First-principles data

According to HSE06 ΔSCF on r²SCAN geometries, Ge on Ga's site next to Zn on Ga's site in beta-Ga2O3 (C2/m) (charge 0, on the Ga site with 4 O at 1.84 to 1.87 Å, atom: Ge with 4 O at 1.74 to 1.79 Å, part of the defect) (remark: such values missed their lab check) has a core-level Ge 2p binding-energy shift (relative to Ge on Ga's site at charge +1) of -0.53 eV.

At the HSE06 ΔSCF level, a Ge atom (bonded to 2 Si at 2.41 to 2.57 Å and 2 Ge at 2.44 Å; 4.2 Å from the defect's centre; 0.6 Å into the Ge from the interface) at interstitial H (charge -1; 1.9 Å into the Si from the interface) in a stack of pseudomorphic Ge on Si(001) (remark: atoms' shifts narrowly missed their lab check; one small model of the interface) shows a core-level Ge 2p binding-energy shift (relative to the mean line inside the Ge without the defect) of -0.66 eV.

At the PBEsol ΔSCF on r²SCAN geometries level, the ($\mathrm{Ge_{Si}}$–$\mathrm{Be_{Si}}$) defect complex in 4H-SiC (4H polytype, charge -2, on the Si site with 4 C at 1.89 to 1.90 Å, atom: Ge with 4 C at 1.91 to 1.98 Å, part of the defect) (remark: such values missed their lab check) shows a core-level Ge 2p binding-energy shift (relative to Ge on Si's site at charge 0) of -0.95 eV.

At the HSE06 ΔSCF on r²SCAN geometries level, the ($\mathrm{H_{i}}$–$\mathrm{F_{O}}$) defect complex in alpha-quartz GeO$_{2}$ (charge 0, atom: Ge with 1 H at 1.49 Å and 3 O at 1.76 to 1.79 Å, 1.5 Å from the defect) (remark: such values missed their lab check) shows a core-level Ge 2p binding-energy shift (relative to the perfect crystal) of -0.54 eV.

At the PBEsol ΔSCF on HSE06 geometries level, a Ge atom (bonded to 2 Si at 2.40 to 2.55 Å and 1 Ge at 2.46 Å; 2.0 Å from the defect's centre; 6.3 Å into the Si0.5Ge0.5 from the interface) at a Ge vacancy (charge 0; 4.9 Å into the Si0.5Ge0.5 from the interface) in a stack of pseudomorphic Si$_{0.5}$Ge$_{0.5}$/Si(001) (remark: atoms' shifts narrowly missed their lab check; one small model of the interface) shows a core-level Ge 2p binding-energy shift (relative to the same atom without the defect) of -0.18 eV, an initial-state part of the Ge 2p shift (relative to the same atom without the defect) of 0.04 eV and a final-state (screening) part of the Ge 2p shift (relative to the same atom without the defect) of -0.22 eV.

At the r²SCAN ΔSCF on HSE06 geometries level, a Ge atom (bonded to 1 Cl at 2.22 Å and 3 Ge at 2.43 to 2.55 Å; bonded to the added Cl; 0.8 Å into the Ge from the interface) at a Ge dangling bond (backed by three Ge) with added Cl (charge 0; 0.2 Å into the amorphous HfO2 from the interface) in a stack of HfO$_{2}$ on (001) germanium (remark: atoms' shifts narrowly missed their lab check; one small model of the interface; includes a wider rearrangement of the stack) shows a core-level Ge 2p binding-energy shift (relative to the same atom without the defect) of 0.56 eV.

At the PBEsol ΔSCF on r²SCAN geometries level, the ($\mathrm{P_{Ge}}$–$\mathrm{Ga_{Ge}}$) defect complex in Ge-I (at the measured lattice, charge 0, atom: Ge with 1 P at 2.40 Å and 3 Ge at 2.46 to 2.47 Å, 2.4 Å from the defect) (remark: such values missed their lab check; one k-point can split like atoms by about 0.3 eV) shows a core-level Ge 2p binding-energy shift (relative to the perfect crystal) of 0.33 eV.

According to r²SCAN ΔSCF on HSE06 geometries, a Ge atom (bonded to 1 B at 2.08 Å, 2 Si at 2.38 to 2.40 Å and 1 Ge at 2.43 Å; bonded to the added B; 1.7 Å into the Si0.75Ge0.25 from the Si0.75Ge0.25/SiO2 interface at the channel's lower face) at a Si dangling bond (backed by two Ge and one O) with B in place of the Si (charge 0; 0.9 Å into the Si0.75Ge0.25 from the Si0.75Ge0.25/SiO2 interface at the channel's lower face) in a stack of HfO$_{2}$/SiO$_{2}$ on s-Si$_{0.75}$Ge$_{0.25}$(001) (pseudomorphic to Si) (remark: atoms' shifts narrowly missed their lab check; one small model of the interface; the alloy is an ordered stand-in) has a core-level Ge 2p binding-energy shift (relative to the same atom without the defect) of -0.04 eV.

According to HSE06 ΔSCF, a Ge atom (bonded to 3 Si at 2.42 to 2.58 Å; 2.0 Å from the defect's centre; 6.3 Å into the Si0.75Ge0.25 from the interface) at a Ge vacancy (charge 0; 7.7 Å into the Si0.75Ge0.25 from the interface) in a stack of SiO2 on Si0.75Ge0.25(001) strained to Si (remark: atoms' shifts narrowly missed their lab check; one small model of the interface; the alloy is an ordered stand-in) has a core-level Ge 2p binding-energy shift (relative to the mean line inside the Si0.75Ge0.25 without the defect) of 0.07 eV.